With r²SCAN, we obtain for rhombohedral CdGa₄Bi₄Te in R3m, No. 160 (under biaxial strain of +3% in the (112̄0) plane) an E_strain of 14.83 meV per atom and a mean in-plane stress σ_∥ (positive = tensile) of 2.294 GPa.

With r²SCAN, we obtain for two-layer pseudowollastonite (CaSiO₃) (+1.2% strain applied along the [001] axis) an E_strain of 0.715 meV per atom and a uniaxial stress σ (positive in tension) of 1.460 GPa.

With CHGNet 0.3.0 (machine-learned potential), we obtain for InAl4AsSb4 in R3m (-1.5% uniaxial strain along [11-20]) an E_strain of 0.298 meV per atom and a uniaxial stress σ (positive in tension) of -0.179 GPa.

With PET-MAD-S 1.6 (machine-learned potential), we obtain for trigonal Al₃AsSb₂ in P3m1, No. 156 (under biaxial strain of -1.6% in the (0001) plane) an E_strain of 5.324 meV per atom and a mean in-plane stress σ_∥ (positive = tensile) of -1.993 GPa.

Calculations on tetragonal Ge₃Si in P4̄m2, No. 115 (+3% strain applied along the [001] axis) with r²SCAN yield an E_strain of 7.010 meV per atom and a uniaxial stress σ (positive in tension) of 3.561 GPa.

Calculations on α-Li₂O (+2.25% shear deformation between [001] and [110]) with PET-OMat-S+D3(BJ) (machine-learned potential) yield an E_strain of 0.844 meV per atom and a τ_shear of 1.576 GPa.

With CHGNet 0.3.0 (machine-learned potential), we obtain for monoclinic AuAg₂ in C2/m, No. 12 (-2.25% equibiaxial strain in (001), other strain components zero) an E_strain of 11.59 meV per atom and a mean in-plane stress σ_∥ (positive = tensile) of -5.256 GPa.

With r²SCAN, we obtain for Mg5SSeTe3 in R3m (+1.6% uniaxial strain along [0001], other dimensions held) an E_strain of 1.770 meV per atom and a uniaxial stress σ (positive in tension) of 1.181 GPa.

Calculations on CaHgI2 in R-3m (+4.5% biaxial strain in the (11-20) plane) with rev-vdW-DF2 yield an E_strain of 9.493 meV per atom and a mean in-plane stress σ_∥ (positive = tensile) of 0.727 GPa.

With PBEsol, we obtain for monoclinic PdSeO₄ in C2/c, No. 15 (+3.6% strain applied along the [100] axis) an E_strain of 1.154 meV per atom and a uniaxial stress σ (positive in tension) of 0.720 GPa.

Calculations on orthorhombic Al₃GaSb₂Bi₂ in Fmm2, No. 42 (-2% strain applied along the [010] axis) with PBEsol yield an E_strain of 2.764 meV per atom and a uniaxial stress σ (positive in tension) of -1.469 GPa.

Calculations on rhombohedral La₂Ge₂Se in R3̄m, No. 166 (+1.5% shear deformation between [0001] and [112̄0]) with PET-OMat-S (machine-learned potential) yield an E_strain of 0.743 meV per atom and a τ_shear of 0.599 GPa.

Calculations on 4H-Ge (-2.4% strain applied along the [112̄0] axis) with SG4 yield an E_strain of 5.281 meV per atom and a uniaxial stress σ (positive in tension) of -3.147 GPa.

With r2SCAN+D4, we obtain for β-Si₃N₄ (+2.25% shear deformation between [0001] and [112̄0]) an E_strain of 1.794 meV per atom and a τ_shear of 2.458 GPa.

With r²SCAN, we obtain for Ga2AlP3 in I-4m2 (+3% biaxial strain in the (001) plane) an E_strain of 15.38 meV per atom and a mean in-plane stress σ_∥ (positive = tensile) of 4.002 GPa.

Calculations on hexagonal LaCu₂Ga₃ in P6/mmm, No. 191 (under biaxial strain of -1.6% in the (101̄0) plane) with AM05 (remark: doubtful) yield an E_strain of 5.852 meV per atom.

With PBEsol, we obtain for PbSb2O6-type CaSb₂O₆ in P3̄1m, No. 162 (under biaxial strain of -3% in the (0001) plane) an E_strain of 23.88 meV per atom and a mean in-plane stress σ_∥ (positive = tensile) of -9.616 GPa.

Calculations on rhombohedral Ga₅N₂As₂Sb in R3m, No. 160 (under biaxial strain of +1% in the (0001) plane) with PBEsol yield an E_strain of 1.730 meV per atom and a mean in-plane stress σ_∥ (positive = tensile) of 1.487 GPa.

With r2SCAN+D4+SOC, we obtain for wurtzite InSb (-0.75% strain applied along the [0001] axis) an E_strain of 0.499 meV per atom and a uniaxial stress σ (positive in tension) of -0.604 GPa.

Calculations on tetragonal CdHg₂ZnTe₄ in P4̄m2, No. 115 (under biaxial strain of +2% in the (110) plane) with PBEsol yield an E_strain of 3.273 meV per atom and a mean in-plane stress σ_∥ (positive = tensile) of 0.819 GPa.

Calculations on monoclinic SnPbGe₄S₂Te₄ in Cm, No. 8 (under biaxial strain of +1.5% in the (001) plane) with PBEsol yield an E_strain of 2.282 meV per atom and a mean in-plane stress σ_∥ (positive = tensile) of 0.920 GPa.

Calculations on double perovskite Ba₂HoSbO₆ (under biaxial strain of -1.5% in the (001) plane) with PBEsol (remark: not the ground state; doubtful: the cells may be in different spin or electronic states, so their differences needn't come from the stated change) yield an E_strain of 18.87 meV per atom.

With LDA, we obtain for rhombohedral Cu₄Ni₂Sn₃Sb₃ in R32, No. 155 (under biaxial strain of +2% in the (112̄0) plane) (remark: doubtful) an E_strain of 7.177 meV per atom.

Calculations on cubic K₂Te in Fm3̄m, No. 225 (+3% strain applied along the [001] axis) with PBEsol yield an E_strain of 2.301 meV per atom and a uniaxial stress σ (positive in tension) of 0.574 GPa.